First-principles data

1. AgAuSe (space group P63/mmc): PET-MAD-S 1.6 (machine-learned potential) (remark: doubtful: it relaxed to a cell whose proportions differ from the given one's by over 8%) formation enthalpy 0.09 eV per atom
2. trigonal ordered AlAs0.5P0.5 (space group P3m1, No. 156), P3m1 configuration, 17% heteroatomic pairs: PBE+D3(BJ) (remark: doubtful: it includes the strain energy of another functional's geometry) formation enthalpy -0.50 eV per atom
3. orthorhombic ordered Ta0.2Nb0.8C (space group Amm2, No. 38): PET-OMat-S (machine-learned potential) formation enthalpy -0.15 eV per atom
4. monoclinic Sc4AlInN6 (space group Pm, No. 6): r²SCAN formation enthalpy -1.60 eV per atom
5. rhombohedral Ba4MnOs2O12 (space group R3m, No. 160): PBE+U formation enthalpy -2.40 eV per atom
6. cubic NaLiTi4O8 (space group F-43m, No. 216): LAK (remark: doubtful: it includes the strain energy of another functional's geometry) formation enthalpy -3.11 eV per atom
7. monoclinic CaScBiTe2Se2 (space group P2/m, No. 10): optB88-vdW formation enthalpy -1.16 eV per atom
8. tetragonal TaIrCoAl (space group P4mm, No. 99): PBEsol formation enthalpy -0.60 eV per atom
9. tetragonal ordered Sn0.2Ge0.8Se (space group I4/mmm, No. 139): PBE+SOC (remark: doubtful: it includes the strain energy of another functional's geometry) formation enthalpy -0.28 eV per atom
10. Ti4C3 (space group R-3m): PET-OMat-S (machine-learned potential) formation enthalpy -0.56 eV per atom
11. monoclinic Ga2Al2SnO8 (space group C2/m, No. 12): SevenNet-0 (machine-learned potential) formation enthalpy -2.28 eV per atom
12. tetragonal DyNbS4 (space group I-4m2, No. 119): PBEsol formation enthalpy -1.16 eV per atom
13. hexagonal NbWS2Se2 (space group P-6m2, No. 187): r²SCAN (remark: doubtful: it includes the strain energy of another functional's geometry) formation enthalpy -0.85 eV per atom
14. C14 Laves phase TiCr2: PBEsol formation enthalpy -0.10 eV per atom
15. cubic ZrNi4Sn (space group F-43m, No. 216): PET-OMat-S (machine-learned potential) formation enthalpy -0.39 eV per atom
16. Mo2Ni (space group Fm-3m): PBE formation enthalpy 0.68 eV per atom
17. rhombohedral Ti3Nb2N5 (space group R-3m, No. 166): PBEsol formation enthalpy -1.62 eV per atom
18. rhombohedral WCu (space group R-3m, No. 166): MACE-MPA-0 (machine-learned potential) formation enthalpy 0.41 eV per atom
19. RePtSb (space group F-43m): PBEsol formation enthalpy 0.80 eV per atom
20. InGaAl2P4 (space group P-4m2): LDA formation enthalpy -0.47 eV per atom
21. Ba6SnPbO2 (space group Fm-3m): r²SCAN (remark: doubtful: it includes the strain energy of another functional's geometry) formation enthalpy -1.57 eV per atom
22. tetragonal VSiO4 (space group I4_1md, No. 109): revTPSS (remark: doubtful: it includes the strain energy of another functional's geometry) formation enthalpy -2.50 eV per atom
23. tetragonal ordered Mg0.5Cd0.5O (space group P4/mmm, No. 123): rev-vdW-DF2 formation enthalpy -1.67 eV per atom
24. monoclinic NaCuH2O2 (space group C2, No. 5): PBEsol+D3 (remark: doubtful: it includes the strain energy of another functional's geometry) formation enthalpy -0.99 eV per atom